r²SCAN+rVV10 run on Pd2Ba2Sb (C2/c) finished: small-sphere absorption in water over the 400–700 nm range = 17 μm²/μm³, small-sphere absorption in water over the 700–1350 nm range = 6.0 μm²/μm³
r²SCAN+rVV10 run on TiGeTe3 (Pnma) finished: average QTAIM atomic volume of Ti = 11.1 Å3, average QTAIM atomic volume of Ge = 23.9 Å3, average QTAIM atomic volume of Te = 36.9 Å3
r2SCAN run on Sn3Th5 (P63/mcm) finished: ε_1 at 633 nm = -1.5, imaginary relative permittivity (2nk) at 633 nm = 23
r2SCAN run on K3SrAc2O6 (C2/m) finished: N(E_F) with SOC = 0.41 per eV per atom